Computed values

Within r2SCAN+rVV10, the reaction La-O + H2 → La-H + H-O of one molecule with one La-O bond in amorphous phase of LaAlO3 (one scissile bond of 2.22 Å chosen for a low-energy product, 6 O around the attacked La, 3 La around the leaving O at 118° and 127° to the scissile bond) (remark: a learned potential made the glass) is found to have a zero-point correction ΔE_ZPE for the intact molecule adjacent to the bond before reaction (vs. isolated molecule and pristine glass) of 0.17 eV.
The reaction Al-N + H2 → Al-H + H-N of one molecule with one Al-N bond in amorphous phase of Al3O3N (at one 1.93 Å Al–N bond picked for a low product, with the attacked Al bonded to 2 O and 2 N, and the leaving N to 4 Al at 100°, 107° and 107° to the bond) was studied in r2SCAN+rVV10 (remark: a learned potential made the glass; other bonds change too), where its zero-point correction ΔE_ZPE for the intact molecule adjacent to the bond before reaction (vs. isolated molecule and pristine glass) equals 0.23 eV, its ZPE correction to the TS energy (relative to the gas-phase molecule and the empty glass) equals 0.16 eV and its change in zero-point energy on reaction (from the free molecule and the empty glass) equals 0.30 eV.
The reaction Si-O + CH3OH → Si-OCH3 + H-O of one molecule with one Si-O bond in organosilicate glass (SiCOH) with CH2 as a quarter of its bridges (modelled as Si32C16O48H32) (at one 1.62 Å bond picked as typical, with the attacked Si bonded to 3 O and 1 C, and the leaving O to 2 Si at an angle of 133° to the bond) was studied in r2SCAN+rVV10 (remark: the glass is a bond-switching model), where its zero-point correction ΔE_ZPE for the intact molecule adjacent to the bond before reaction (vs. isolated molecule and pristine glass) equals 0.05 eV and its change in zero-point energy on reaction (from the free molecule and the empty glass) equals 0.09 eV.
The reaction Si-O + NH3 → Si-NH2 + H-O of one molecule with one Si-O bond in amorphous phase of La2Si2O7 (single site picked for low TS energy, d(Si–O) = 1.62 Å, attacked Si coordination 4 O, leaving O coordination 1 Si + 2 La, angles to the bond at that O = 85°, 125°) was studied in r2SCAN+rVV10 (remark: a learned potential made the glass; other bonds change too), where its zero-point correction ΔE_ZPE for the intact molecule adjacent to the bond before reaction (vs. isolated molecule and pristine glass) equals 0.11 eV and its change in zero-point energy on reaction (from the free molecule and the empty glass) equals 0.10 eV.